Computed values

| compound | symmetry | system | lab value | theory | remark | ionization potential (IP) [eV] |
|---|---|---|---|---|---|---|
| monoclinic arsenic(III) selenide | P2₁/c | nanosheet, 3L | - | RPBE+D3 | - | 5.23 |
| 4H-carborundum | P6₃mc | (101̄0) surface plane, slab thickness 10.7 Å, H-passivated | - | PW91 | - | 5.07 |
| rhombohedral K₂HCl | R3̄m | (112̄0) surface plane, 4.3 Å slab | - | vdW-DF2 | - | 4.23 |
| wurtzite cadmium(II) telluride | - | (101̄0) surface plane, 11.9 Å slab | CdTe (F-43m): ionisation energy 5.78 eV | HSE06@PBE | - | 5.66 |
| Al5GaN6 | P31m | (10-10) surface, 4.7 Å film | - | HSE06@PBE | - | 6.27 |
| monoclinic Ge₂BiSb₃Te₈ | Pm | nanosheet, layer number N = 1 | - | HSE06@PBE | doubtful | 5.32 |
| zircon-type yttrium orthophosphate | - | (110) surface plane, 7.3 Å slab | - | DFT (LDA) | - | 7.64 |
| rhombohedral ordered PbS₀.₅Se₀.₅ | R3̄m | (112̄0) surface plane, 8.5 Å slab | - | DFT-PBE | - | 4.62 |